{"formula": "AlMe3 adsorbed on AlN(0001), with three F for every four top Al atoms", "case": "coverage 1.00 per nm², intact", "xc": "r2SCAN+rVV10", "remark": "not checked against measurements; the slab has an unscreened polarization field; a bond of the surface opens", "adsorption energy relative to ½ Al2Me6 [eV]": -2.93}
{"formula": "AlMe2Cl adsorbed on fluorinated wurtzite ZnO(10-10), with 11.9 F per nm²", "case": "coverage 0.75 per nm², intact", "xc": "RPBE-D3//r2SCAN+rVV10", "remark": "not checked against measurements; the surface is metastable, as it has a lower form; at best metastable, as a reacted form is lower in r2SCAN+rVV10; a bond of the surface opens", "adsorption energy referenced to ½ [Me2AlCl]2 [eV]": -0.99}
{"formula": "AlMe2Cl adsorbed on bare rutile GeO2(110)", "case": "coverage 0.93 per nm², intact", "xc": "ωB97M-V//r2SCAN+rVV10", "remark": "not checked against measurements; depends on the slab's thickness; at best metastable, as a reacted form is lower in r2SCAN+rVV10", "adsorption energy referenced to ½ [Me2AlCl]2 [eV]": -1.74}
{"formula": "AlMe3 adsorbed on Si(111), with one H on each top Si atom", "case": "coverage 0.87 per nm², intact", "xc": "RPBE-D3//r2SCAN+rVV10", "remark": "not checked against measurements", "adsorption energy relative to ½ Al2Me6 [eV]": 0.00}
{"formula": "AlMe3 adsorbed on amorphous Al2O3 with 7.2 F per nm²", "case": "coverage 0.90 per nm², intact", "xc": "rev-vdW-DF2//r2SCAN+rVV10", "remark": "not checked against measurements; partly dissociated, with a bond stretched by over 18%; one small patch, and a learned potential made the glass; the surface is metastable, as it has a lower form; at best metastable, as a reacted form is lower in r2SCAN+rVV10; a bond of the surface opens", "adsorption energy relative to ½ Al2Me6 [eV]": -0.89}
{"formula": "atomic S on the Si-terminated tetragonal MoSi2(112) surface", "case": "1.2 S atoms/nm², most stable site", "xc": "r2SCAN+rVV10 on rescaled rev-vdW-DF2 geometries", "remark": "the same calculation in rev-vdW-DF2 missed its lab check on pure metals", "ΔE_S = E(S*) − E(*) − [E(H2S, gas) − E(H2, gas)] [eV]": -1.33}
{"formula": "atomic N adsorbate on the Pt(111) slab", "case": "2.1 N atoms/nm², most stable site", "xc": "r2SCAN+rVV10 on rescaled rev-vdW-DF2 geometries", "remark": "the same calculation in rev-vdW-DF2 missed its lab check on pure metals", "adsorption energy for NH3(g) + * → N* + 3/2 H2(g) (negative if exothermic) [eV]": 1.08}
{"formula": "AlCl3 at the H-terminated 4H-SiC(000-1) surface, one H atom per topmost C", "case": "coverage 1.02 per nm², intact", "xc": "r2SCAN+rVV10", "remark": "not checked against measurements", "binding energy relative to ½ Al2Cl6 (negative = more stable than ½ Al2Cl6) [eV]": 0.25}